Simulation summary

At the r2SCAN+rVV10 level, a Zn atom (in C2H5Zn; bonded to C, and to 2 O of the surface) of reacted ZnEt2 (split into C2H5Zn (on O) and C2H5 (on Zn)) on hydroxylated wurtzite ZnO(0001), with 5.6 bridging OH per nm² (coverage 0.92 per nm²) (remark: the slab has an unscreened polarization field; other products may be lower) shows a bond length Zn-C of 1.95 Å, a shortest bond length Zn-O (to the surface) of 1.89 Å, a longest bond length Zn-O (to the surface) of 1.99 Å and a height above the adsorbate-free surface's top heavy atom of 1.8 Å.
At the r2SCAN+rVV10 level, a Zn atom (in C2H5Zn; bonded to C, and to 2 O of the surface) of the adsorbed product of the step O-H* + ZnEt2 → O-ZnEt* + C2H6 on a-Al₂O₃ with OH coverage of 7.2 nm⁻² (coverage = 0.90/nm2) (remark: one small patch, and a learned potential made the glass; the surface is metastable, as it has a lower form; the product may have lower forms) shows a bond length Zn-C of 1.93 Å, a shortest bond length Zn-O (to the surface) of 1.93 Å, a longest bond length Zn-O (to the surface) of 1.98 Å and a height above the adsorbate-free surface's top heavy atom of -0.3 Å.